Simulation summary

crystal  space group  functional  remark  formation energy referenced to the Cm phases of Cu₂HgSnSeTe₃ and Cu₂HgSnSTe₃ [meV/atom]
monoclinic Cu₄Hg₂Sn₂SeSTe₆  Cm, No. 8  rMS-RPBEl  doubtful: it includes the strain energy of another functional's geometry  0.577